Simulation summary

formula, space group, theory, polycrystalline shear modulus in the Voigt-Reuss-Hill approximation [GPa], aggregate Young's modulus Y (VRH) [GPa], C11 [GPa], C12 [GPa], C13 [GPa], C33 [GPa]
CoPdNi4, P3m1, EAM (force field), 64.72, 171.8, 277.3, 123.7, 101.2, 288.7
rhombohedral BaSrMn₂F₁₂, R3̄m, SevenNet-l3i5 (machine-learned potential), 16.13, 43.81, 67.77, 46.09, 33.04, 107.6